amorphous InGaZnO4 of low density (4.75 g/cm³), O atom (bonded to 1 In, 1 Ga and 1 Zn; 2.19 Å from the defect) at an O vacancy holding one H (charge -1; as H on metal; the missing O was bonded to 1 Ga and 3 Zn; nearest metals Ga at 1.7 Å, Zn at 1.8 Å, Zn at 2.1 Å, Ga at 3.7 Å and In at 3.7 Å) by r2SCAN (remark: not checked against measurements; a learned potential made the glass; it may ionize in a larger cell; metals trap two of the electrons, and in HSE06 such forms are almost never as stable as charge +1; without the cell's charged background, about 0.2 eV higher per unit of positive charge; with the core hole its sign may differ) → initial-state contribution to the O 1s binding energy shift from the average over O atoms in the defect-free film -0.19 eV, initial-state O 1s core-level binding energy shift relative to the same atom in the defect-free structure 0.28 eV